Simulation summary

the gas-phase reaction SeHCl → SeCl + H was studied in PBE0-D3(BJ), where its reactant Se-H distance to the leaving group equals 1.469 Å, its total Mayer-Wiberg bond order to the leaving ligand equals 0.97, its relaxed force constant of the cleaved bond, before cleavage equals 340 N/m, its net Bader charge on the leaving group in the reactant equals -0.08 e and its non-ZPE-corrected dissociation energy to fragments in their unrelaxed geometries equals 315 kJ mol⁻¹.